indium(III) arsenide (InAs), substitutional zirconium impurity at the indium site, charge state +1
functional: r2SCAN + T-matrix
remark: not checked against measurements; the defect's scattering is probably a little low; a charged defect's resonance can depend on the cell's size; the host's gap nearly or wholly closes in this functional
ν_res, lowest resonant scattering frequency of phonons, sharp or broad, from phase shifts: 2.3 THz

gaseous HfH(NMe2)3, name: tris(dimethylamido)hydridohafnium
functional: binary-encounter-Bethe (BEB) theory on G0W0 levels//ωB97X-D3(BJ)
remark: not checked against measurements
peak total electron-impact ionisation cross-section: 31.7 Å²
position of the maximum in the electron ionisation cross-section: 72 eV

rhombohedral PZT 50/50 (Pb2ZrTiO6) in R3m, substitutional vanadium impurity at the lead site, substitutional site 3a, coordination number 9 with O ligands, mean bond length at the site 2.77 Å
functional: DFT-r2SCAN
shortest V–O separation, defect charge -2: 2.08 Å
V displacement from the ideal lattice site, charge state -2: 1.49 Å

cubic carbon (C) in Fd-3m, beryllium at a substitutional site, q = +1, 3 unpaired spins, without phonon-carrier scattering
functional: HSE06 (partly with r2SCAN force constants) + T-matrix and Boltzmann transport
remark: the same calculation in r2SCAN missed its lab check on dopants that give free carriers; leaves out scattering by the defect's spin or reorientation; from a small supercell, whose images affect the defect strongly
κ_lat(300 K) at a defect concentration of 1×10¹⁷ cm⁻³: 2600 W/(m K)
phonon heat conductivity for 1 × 10¹⁸ defects per cubic centimetre at 300 K: 2510 W/(m K)
lattice thermal conductivity (LTC) with 1 × 10^19 defects/cm^3 at T = 300 K: 1960 W/(m K)
lattice thermal conductivity κ_L (300 K, 1e20 defects/cm³): 978 W/(m K)
lattice part of the thermal conductivity at 300 K with 1 × 10²¹ defects per cm³: 385 W/(m K)

clean Si(001)-2×1, strained by −1.5% in its plane, neutral As atom on Si's site, slab area 2.29 nm² per cell
functional: RPBE//r2SCAN+rVV10
remark: r2SCAN+rVV10 missed its lab check; a carrier lies partly on the slab's underside; may include the trapping of the dopant's carrier
sixth-layer segregation energy relative to the ninth layer, negative if favourable: -0.1 eV

OH-functionalized amorphous SiO2 at 4.1 OH/nm², etch step (*O)2SiF2 + HCl(g) + NH3(g) → (*O)SiClF2 + *OH + NH3(g) (HCl breaking the Si-O back bond, with NH3 as the proton's relay; once the site has reacted with 1 HF), Si site, starting coordination 2 F (1.57, 1.58 Å) + 2 O (1.60, 1.61 Å), rupture of the 1.61 Å bond, lateral cell area 1.45 nm²
functional: HSE06-D3(BJ)//r2SCAN+rVV10
remark: r2SCAN+rVV10 missed its lab check on barriers; a higher saddle may lie on the way; one patch of a glass that a learned potential made; one site of one small amorphous model; the saddle covers only a later part of the step; the surface is metastable, as it has a lower form
TS energy relative to isolated reactants: -0.64 eV

hexagonal cobalt (Co) in P63/mmc, surface step with line direction [0001] on the (10-10) plane, monolayer-high step on the unreconstructed (6-1-50) vicinal surface, 13.5 Å wide terraces with closely spaced top two planes, edge termination second lowest in PBEsol energy, with 5-fold coordinated Co as its least coordinated atom
functional: r2SCAN+rVV10 on rescaled PBEsol geometries
remark: this method missed its lab check; a single point with large forces left, so relaxing it would change the energy
formation energy per step-edge period: 1019 meV
formation energy per unit length of step edge: 254.6 meV/Å

m-hafnia, pair made of a substitutional calcium impurity at the hafnium site and a substitutional tungsten impurity at the hafnium site, charge +1, spin 1/2, about C1 symmetry, nucleus: O with 3 Hf at 2.04 to 2.16 Å, 2.61 Å from the atom with the most spin
functional: r2SCAN on HSE06 geometries
remark: this charge is never the stable one
e²qQ/h for ¹⁷O: -2.01 MHz
net spin within the atom's Voronoi cell: 0.121 electrons

α-Ga2O3 in R-3c, B on Ga's site, charge +4, B relaxed off the site, no free-carrier scattering, averaged over directions
functional: r2SCAN + T-matrix and Boltzmann transport
remark: this method missed its lab check on dopants that give free carriers; the defect's scattering is probably a little low; rough, as an atom is too loosely held to be harmonic
defect density required to reduce the lattice thermal conductivity by 10% at 300 K: 9.1e+18 per cm³
defect density required to reduce the lattice thermal conductivity by 50% at 300 K: 1.6e+20 per cm³

AlN(10-10) slab whose top Al atoms each carry one NH2 and whose top N atoms each carry one H, reaction N-H* + Ti(OiPr)4 → N-Ti(OiPr)3* + iPrOH (first ligand exchange), slab area 0.93 nm² per cell
functional: RPBE//r2SCAN+rVV10
remark: r2SCAN+rVV10 missed its lab check on barriers; crowded by its periodic images
E(TS) − E(adsorbed reactants): 2.04 eV
TS energy relative to isolated reactants: 2.63 eV
back-reaction barrier from the surface-bound products: 0.17 eV

anatase titania in I41/amd, substitutional aluminum impurity at the titanium site, total spin moment of 2 μB in the +1 charge state and 1 μB in the 0 charge state
functional: DFT-HSE06
remark: the same atoms are lower as another defect; the host also self-traps holes; such energies were too low in their lab check
E_abs for hole photoemission to the valence band from q = +1 (vertical): 2.02 eV

Nb2O5 glass, reaction Nb-O + CH3OH → Nb-OCH3 + H-O of one molecule with one Nb-O bond, one bond chosen as representative, 2.15 Å long, coordination 6 O at the attacked Nb and 3 Nb at the leaving O, angles to the bond at that O 118° and 131°
functional: r2SCAN on r2SCAN+rVV10 geometries
remark: barely checked against measurements; a learned potential made the glass; other bonds change too; probably about 0.2 eV too low, to judge by coupled cluster on molecules; the search is unsure in glasses with a metal; includes the molecule's move from another atom, where it may react more easily; the attacked bond doesn't fully break
activation energy relative to the molecule's lowest-energy state next to the bond: 1.44 eV

a shorted capacitor of wurtzite Ga0.67Sc0.33N (0001) between Rh-ended RhAl(001) electrodes, 8 cation planes thick, ordered alloy with zigzag chains of the rarer cation, CsCl-type RhAl strained to fit the film, abrupt single-domain model, at the interface that the polarization points toward
functional: r2SCAN+rVV10
remark: not checked against measurements
interfacial N–Rh contact density (N in the film, Rh in the electrode): 2.3 per nm²
closest N(film)···Rh(electrode) contact: 2.40 Å
mean contact distance d(N_film–Rh_electrode): 2.40 Å
interfacial Ga–Rh contact density (Ga in the film, Rh in the electrode): 21.1 per nm²
closest Ga(film)···Rh(electrode) contact: 2.53 Å
mean contact distance d(Ga_film–Rh_electrode): 2.73 Å

a free-standing (-111) film of 6 cation layers cut from monoclinic (P21/c) ZrO2, bare, doped with 1 Be for Zr and 1 O vacancy per 44 Å² cell, dopants in the second cation layer
functional: r2SCAN+rVV10
remark: this method missed its lab check; includes a lasting rearrangement of the host; includes a move of the O vacancy to the surface
Be segregation energy relative to the film center, negative when favorable: -0.780 eV per Be

tetragonal Al3Ru2 in I4/mmm, vacancy-mediated migration of platinum, on the Ru sublattice, in a pair with one Ru vacancy
functional: RPBE on r2SCAN geometries
remark: not checked against measurements
impurity–vacancy binding energy (positive if attractive): 0.18 eV

InGaZnO4 (R3m) doped with boron to 7.7×10²⁰ atoms/cm³ (6.25% of the gallium sites), crystalline, separate Ga and Zn layers, periodic dopants (q = 0, site sym. m), undoped r2SCAN cell, w/o SOC
functional: LAK on r2SCAN geometries
remark: not checked against measurements
number of free charge carriers in the host bands per impurity atom: 0.00

Si0.5Ge0.5(100)-(2×1), with one H on each dimer atom, then modified (added HF: 2.4 per nm²), recoil ejection of H from the surface, kick along the outward normal to the H atom, which has 1 H-Ge bond to the surface and lies 1.66 Å below the highest atom, 1.22 nm² cell at 0 K, one trajectory after a recoil of 3.349 eV
functional: r2SCAN molecular dynamics
peak pull-back force F_max(H): 2.70 eV/Å
height gained by the hydrogen atom at the force maximum: 0.53 Å
trajectory angle to the surface normal upon detachment of the hydrogen: 31 °
surface-parallel component of the H kinetic energy at escape: 0.05 eV
slab kinetic energy as the H atom clears the surface: 0.02 eV
max atomic displacement (slab atoms, at the time of H escape): 0.05 Å

monoanion [Zr(C6H5O7)(OH)2(H2O)2]⁻ in water solution, capped octahedral, singlet, ligand bound by 1 alcohol O and 2 carboxyl O, protonated at carboxyl O; ligand, in any protonation state: citrate
functional: B3LYP-D4/C-PCM with no outer waters
max. zirconium–water bond length r(Zr–O_w): 2.360 Å

amorphous In-Zn oxide (In:Zn = 5:1), Zn atom (bonded to 5 O; 3.65 Å from the defect) at interstitial H (charge -1; as H on metal; nearest metals In at 1.9 Å, In at 2.0 Å, Zn at 2.7 Å, In at 2.9 Å and In at 3.5 Å)
functional: HSE06 on r2SCAN geometries
remark: such values missed their lab check; a learned potential made the glass; usually not the lowest form at this charge; includes a lasting rearrangement of the glass; the sign means little, as η is near 1
zinc-67 quadrupolar coupling C_Q: 23.7 MHz

rutile GeO2 in P42/mnm, interstitial Al, charge +3, no free-carrier scattering, 1e20 defects/cm³, averaged over directions
functional: PBEsol (partly with r2SCAN force constants) + T-matrix and Boltzmann transport
remark: the same calculation in r2SCAN missed its lab check on dopants that give free carriers; the defect's scattering is probably a little low
lattice thermal conductivity (T = 300 K, boundary mean free path Λ_b = 20 nm): 10.1 W/(m K)
lattice thermal conductivity (T = 300 K, boundary mean free path Λ_b = 100 nm): 15.5 W/(m K)
lattice thermal conductivity (T = 300 K, boundary mean free path Λ_b = 1000 nm): 22.0 W/(m K)

gaseous Cr(CO)4(NH3)⁺, quartet, cation of: amminetetracarbonylchromium
functional: ωB97X-D3(BJ)
remark: a ground state's spin is unsure
energy of zero-point vibrations: 1.902 eV

Ni(iPr-amd)2(ads) → Ni(CH3CH(CH3)NC(CH3)NC(CH3)CH3)(iPr-amd)(ads) + H(ads) on CH3-precovered (7.3 per nm²) Al/Ni-terminated NiAl(110), 1.64 nm² cell, iPr-amd: N,N'-diisopropylacetamidinate
functional: RPBE//rev-vdW-DF2
remark: it binds differently on the clean surface
transition-state destabilization relative to the clean surface, both energies referenced to the gas (positive = less stable): 0.42 eV

orthorhombic iridium monosilicide (IrSi) in Pnma, Mn_{i} migration, short axis b, intermediate axis a, long axis c
functional: optB86b-vdW on r2SCAN geometries
Mn magnetic moment in the lowest-energy configuration: 1.55 μB

reaction SiH2Cl2* → SiH2Cl* + Cl* on Si-terminated MnP-type RhSi(011) (axes b < a < c) precovered with 4.4 CH2CHCH2 per nm², cell cross-section 1.58 nm^2
functional: RPBE//rev-vdW-DF2
remark: not checked against measurements; the layer rearranges into a higher form than its reference, and a lower one may exist
surface reaction energy ΔE, each adsorbate in its own cell: 1.12 eV